DFT results

hexagonal TaVN2 (P-6) by revTPSS => computed band gap 0.00 eV
ε-TaN(10-10) surface (P-62m), thickness t = 12.0 Å by AM05 => density of states within about 0.2 eV of the Fermi level 0.342 states/eV per atom
cubic Al3Co (Pm-3m) by EAM (force field) => shear modulus (Hill average) 33.49 GPa, Young's modulus (Hill average) 88.07 GPa, highest zone-centre vibration of the computed cell 371.7 cm⁻¹, energy of mixing from Al and Co in the Fm-3m structure -0.348 meV/atom, Poisson's ratio (Hill average) 0.315, longitudinal speed of sound in a polycrystal 5.539 km/s
Ba-I by LDA => bulk modulus 10 GPa [experiment: bulk modulus 9.575 GPa (bcc, adiabatic)]
Ga8P7As (F-43m), Si substituting for P (site 2 of 2), 14.3% Si by LDA => computed widest gap near the Fermi level 0.846 eV, computed gap between filled and empty levels 0.000 eV
orthorhombic ZrTiPt2Si2(100) surface (Pmn21), thickness t = 7.7 Å by PBEsol => surface energy 2.51 J/m²
monoclinic Al2SbP (Cm) by MACE-MPA-0+D3(BJ) (machine-learned potential) => energy of mixing from AlP and AlSb in the F-43m structure 41.71 meV/atom
tetragonal ZrTiN2(110) surface (P4/mmm), thickness t = 11.0 Å by PBE => density of states within about 0.2 eV of the Fermi level 0.409 states/eV per atom
orthorhombic YScB4 (Pmmm) by r2SCAN => density of states within about 0.4 eV of the Fermi level 0.284 states/eV per atom, energy of mixing from YB2 and ScB2 in the P6/mmm structure 28.62 meV/atom
tetragonal Be3B2O6 (P42/mnm) by PW91 (remark: doubtful: it includes the strain energy of another functional's geometry) => formation energy -2.47 eV per atom [experiment: Be3B2O6 (phase not stated): formation enthalpy -3105 kJ/mol (298 K)]
monoclinic Ti2GeSi3 (P2/c) by PBE => density of states within about 0.4 eV of the Fermi level 0.356 states/eV per atom
hexagonal NaHg2(10-10) surface (P6/mmm), thickness t = 9.0 Å by revPBE => surface energy 0.65 J/m²
La3Y3Ta2O14 (Pm) by r2SCAN (remark: doubtful) => mean electron effective mass 1.53 electron masses
La4Se3O4 (Amm2), neutral La vacancy (site 2 of 3), 33-atom cell, from the pure elements by MACE-MPA-0+D3(BJ) (machine-learned potential) => formation energy 9.14 eV
rhombohedral HfTa4C5 (R-3m), nitrogen incorporated on the carbon sublattice (N_C) (site 1 of 3), 5% N doping by r2SCAN => lattice constant a 3.179 Å, lattice constant c 38.86 Å, mean distance from the doped site to its 6 nearest neighbours 2.303 Å, change in volume per atom -0.138 %
orthorhombic Ni2GaBi(100) surface (Pmn21), thickness t = 4.0 Å by LDA (remark: doubtful: the k-mesh, or the interpolation on it, may be too coarse) => density of states within about 0.2 eV of the Fermi level 0.774 states/eV per atom
rhombohedral Bi2Se3 (R-3m), sheet, 2 layers by r2SCAN+D3(BJ) => electron affinity 5.04 eV
willemite-II Si3N4 (I-43d), bismuth incorporated on the silicon sublattice (Bi_Si), substituted fraction x = 1/12 by PBE+D3(BJ) (remark: doubtful: it includes the strain energy of another functional's geometry) => substitution energy 6.84 eV
rhombohedral Ga5AlAs6 (R3), neutral gallium on the aluminum site (Ga_Al), 48-atom supercell, elemental reference states by PBE+D3(BJ) (remark: doubtful: it includes the strain energy of another functional's geometry) => formation energy 0.21 eV
sphalerite-type CdSe by PBE => computed widest gap near the Fermi level 0.481 eV, computed gap between filled and empty levels 0.481 eV [experiment: band gap 1.7 eV (zincblende, 300 K)]
cubic Li4Zn4Sb3P (P-43m) by PET-MAD-S 1.6 (machine-learned potential) => volume 19.7 Å³ per atom
monoclinic Sn2Ge5Si5 (Pm), phosphorus incorporated on the silicon sublattice (P_Si) (site 3 of 5), substituted fraction x = 1/10 by PBEsol => lattice constant a 7.030 Å, lattice constant b 4.048 Å, lattice constant c 9.888 Å, mean distance from the doped site to its 4 nearest neighbours 2.526 Å, change in volume per atom -0.149 %
monoclinic LiPSe2 (Cc) by PET-MAD-S 1.6 (machine-learned potential) => bulk modulus 21 GPa
hexagonal NbMoN2(11-20) surface (P-6m2), thickness t = 8.9 Å by AM05 (remark: doubtful: it includes the strain energy of another functional's geometry) => surface energy 2.01 J/m²